Computed values

| Crystal | Space group | System | Theory | Distance between N and its nearest neighbor In in the 0 charge state [Å] | Distance between N and its nearest neighbor In in the -1 charge state [Å] |
|---|---|---|---|---|---|
| gamma-InSe | R3m | interstitial N | r2SCAN+rVV10 | 2.10 | 2.12 |